formula; case; theory; remark; mean optical permittivity
tetragonal (P42/nmc) ZrO2 with Ba on 6.25% of the cation sites and Mo on 6.25% of the cation sites; stress-free, one quasi-random Zr28Ba2Mo2O64 cell; PBEsol; "not checked against measurements; the tetragonal cell is distorted, and is tetragonal only on average"; 5.62